Q: What does HSE03 give for CsRbPdS2 [Imm2]?
A: The CBM effective mass is 0.97 mₑ.

Task: estimate the DFT-PBEsol result for Mg2AgGaSe2S2 [Fmm2].
Answer: CBM effective mass 0.17 mₑ

Q: What does vdW-DF-cx give for Ca2PdH4 [I4/mmm]?
A: The CBM effective mass is 0.24 mₑ.

Task: estimate the SCAN result for KRbSn2S3 [R-3m].
Answer: CBM effective mass 0.27 mₑ

Q: What does DFT-PBEsol give for Sr6Te5Se [C2/m] (remark: doubtful)?
A: The CBM effective mass is 0.35 mₑ.

Q: What does DFT-r2SCAN give for Pb4Sn2Mg2Te3S5 [P1]?
A: The CBM effective mass is 0.41 mₑ.

Q: What does r²SCAN+D3(BJ)-ATM give for LaLuGa2O6 [R32]?
A: The CBM effective mass is 0.44 mₑ.

Task: estimate the DFT-HSE06 result for Sc5CuSe2S6 [R3m] (remark: doubtful: the result may have an error that comes from the set-up or the analysis).
Answer: CBM effective mass 0.59 mₑ

Task: estimate the DFT-PBEsol result for Hf2Ti4SiGeO16 [Immm].
Answer: CBM effective mass 1.29 mₑ

Task: estimate the DFT-PBEsol result for SnHg3Se4 [Pmn2_1].
Answer: CBM effective mass 0.31 mₑ

Q: What does DFT-PBEsol give for NaCuTiF6 [P312]?
A: The CBM effective mass is 4.91 mₑ.

Q: What does DFT-HSE06 give for LiBa2Sr2Bi3O12 [Fmmm]?
A: The CBM effective mass is 0.34 mₑ.